We ran DFT-r2SCAN on BaSr2RhO5 (Immm) and found that its volume is 15.1 Å³ per atom.